Formula & Space group & System & Theory & Remark & Result \\
\hline
hexagonal ZrO & - & at 10 GPa & WC & - & electronic density of states near the Fermi level (within about 0.2 eV) 0.044 states/eV per atom \\
Ti2As & Pnma, #62 & on the lattice of Ti2P & MS0 & - & electronic density of states near the Fermi level (within about 0.4 eV) 0.692 states/eV per atom \\
ZrNb2Ti3Ge2Si & Amm2, #38 & -2.4% biaxial strain in the (010) plane & r2SCAN meta-GGA & - & electronic density of states near the Fermi level (within about 0.2 eV) 0.333 states/eV per atom; E_strain 19.46 meV/atom; average in-plane stress (σ_xx + σ_yy)/2 (tensile > 0) -7.875 GPa \\
MgHf3Pt2 & P4/mmm, #123 & - & HSE06 hybrid DFT & - & calculated band gap E_g 0.00 eV \\
PdCo2Sn4 & C2/m, #12 & +1.6% biaxial strain in the (100) plane, other dimensions held & HSE06 hybrid DFT & - & electronic density of states near the Fermi level (within about 0.2 eV) 0.381 states/eV per atom \\
Li8Cu & I4/mmm & +2% biaxial strain in the (100) plane, other dimensions held & r2SCAN meta-GGA & - & electronic density of states near the Fermi level (within about 0.2 eV) 0.439 states/eV per atom \\
HgGeTe & C2/m, #12 & at 1 GPa & SevenNet-l3i5 (machine-learned potential) & doubtful: it relaxed to a cell whose proportions differ from the given one's by over 8% & volume per atom 31.5 A^3/atom \\
Lu2SSe2 & C2, #5 & - & DFT (PBEsol) & doubtful: it relaxed to a cell whose proportions differ from the given one's by over 8% & m_e* 0.34 m_0 \\
As2S3 & P2_1/m, #11 & - & r2SCAN+D3(BJ) & - & average distance from the As site to its 5 nearest neighbors 2.520 angstrom \\
Li7Ni2 & P-31m & - & BEEF-vdW & - & electronic density of states near the Fermi level (within about 0.2 eV) 0.600 states/eV per atom \\
GaVO4 & C2/m, #12 & - & LAK & - & calculated direct band gap 2.763 eV \\
Cs2US4 & I4/mmm, #139 & - & r2SCAN+D4 & - & volume per atom 33.4 A^3/atom \\
CoPd3GeSi3 & Pm, #6 & - & DFT (PBEsol) & - & enthalpy of formation -0.58 eV per atom \\
Ga2Sc3N5 & I4/mmm, #139 & - & HSE06 hybrid DFT & - & calculated band gap E_g 1.52 eV \\
Mn4CoAl5 & P4/mmm, #123 & +0.5% biaxial strain in the (001) plane & r2SCAN meta-GGA & - & magnetization M 1.05 μ_B/atom \\
Ca2LiGa3Al4 & P-4m2, #115 & - & DFT (PBEsol) & - & volume per atom 19.6 A^3/atom \\
Ir2CoAl4 & P4/mmm, #123 & on the lattice of Cu2CoAl4 & WC & - & magnetization M 0.04 μ_B/atom \\
Ba2IrNiZn6 & R-3m, #166 & +2% uniaxial strain along [1-100] & DFT (PBEsol) & - & volume per atom 21.0 A^3/atom \\
Ga7AlTe3Se5 & P3m1, #156 & +1.5% biaxial strain in the (0001) plane, other dimensions held & r2SCAN+D3(BJ) & - & average nearest-neighbour interatomic distance 2.500 angstrom; minimum first-shell coordination distance d_min of Te 2.624 angstrom; longest Te–X distance (X = first-shell neighbor) 2.628 angstrom \\
Fe3Pt & P4/mmm & - & SCAN & doubtful: it includes the strain energy of another functional's geometry & enthalpy of formation -0.24 eV per atom \\
LuVO3 & Pnma, #62 & at 10 GPa & HSE06 hybrid DFT & doubtful & calculated band gap E_g 2.26 eV \\
Ag8In3Sn & R3m, #160 & +3% uniaxial strain along [0001] & HSE12 & - & volume per atom 20.7 A^3/atom \\
HfZrIr6B & F-43m, #216 & +3% biaxial strain in the (001) plane & r2SCAN meta-GGA & - & density ρ 17.52 g/cm3; average nearest-neighbour interatomic distance 2.266 angstrom; minimum first-shell coordination distance d_min of Hf 2.862 angstrom; longest Hf–X distance (X = first-shell neighbor) 2.939 angstrom; out-of-plane strain normal to (001) -2.425 % \\
CuIn4AlTe8 & P-42m, #111 & - & DFT (PBEsol) & - & calculated direct band gap 0.340 eV \\